First-principles data

Compound	Space group	Case	Method	WF [eV]
HfVSi	I4/mmm	(112) surface	r2SCAN	4.36